Simulation summary

compound	symmetry	method	threshold energy for direct absorption of 1 per micrometer [eV]	calculated absorption onset relative to the band gap [eV]	threshold energy for direct absorption of 10 per micrometer [eV]	direct optical absorption coefficient α at λ = 589 nm [per μm]	ideal solar cell efficiency η (thickness L = 0.5 μm, direct absorption) [%]
C7H10N2O5	P21	r²SCAN+rVV10 shifted to the HSE06 gap	5.91	0.12	5.91	0.00	0.0
hexagonal BaAlBO3F2	P-62c	r²SCAN shifted to the HSE06 gap	8.96	0.66	9.15	0.00	0.0
Rb2NaFeO3	Cmme	r²SCAN+U shifted to the HSE06 gap	4.26	0.16	4.40	0.00	0.0
monoclinic BeLi2NaF6	C2/c	r²SCAN shifted to the HSE06 gap	4.02	0.02	4.05	0.00	0.0
CaGa2SnO6	R3	r²SCAN shifted to the HSE06 gap	4.14	0.26	4.87	0.00	0.0
tetragonal OsC4O4Cl2	P42/mnm	r²SCAN+rVV10 shifted to the HSE06 gap	3.85	0.17	3.90	0.00	0.2
monoclinic TiK2HF7	P21/m	r²SCAN shifted to the HSE06 gap	7.25	0.03	7.32	0.00	0.0
triclinic C38H30N2O2	P-1	r²SCAN+rVV10 shifted to the HSE06 gap	2.94	0.03	2.98	0.00	5.2